Simulation summary

C2ScTa (R-3m) / DFT-HSE06 / theoretical electronic band gap: 0.00 eV
SrGa2I8 (C2/m) / r2SCAN+rVV10 / theoretical electronic band gap: 2.61 eV